Simulation summary

According to GGA-PBEsol, Ir₃Pt(010) surface in Pmmn, #59 (thickness t = 3.8 Å) has a mean distance to the nearest neighbour of 2.593 Å, a distance between the film's outermost nuclei of 2.275 Å and a shortest distance between two atoms of 2.565 Å.

According to GGA-PBE, Hf₃SnGe₂Si₂O₁₆ in P1, #1 has a mean electron effective mass of 1.22 m_e.

According to r²SCAN, an antimony atom occupying a magnesium lattice site (SbMg) (next to 1 S and 3 Te) in Mg₃S₂Te in P3m1, #156 (1-in-12 replacement) (remark: doubtful: the moment doesn't fit the electron count, so bands are partly filled on this k-mesh) has a net spin moment of the cell of 0.666 μB and a largest spin moment on one atom of 0.199 μB.

At the PBE+D3(BJ) level, TaMo₂SnS₈ in P6̄m2, #187 shows a lattice constant a of 3.296 Å, a lattice constant c of 23.87 Å, a density of 5.529 g/cm³, a mean distance to the nearest neighbour of 2.465 Å and a mean distance from S to its 3 nearest neighbours of 2.465 Å.